{"compound": "delta-titanium(II) hydride", "system": "(110) surface, 13.9 Å film", "method": "r2SCAN", "work function [eV]": 3.11}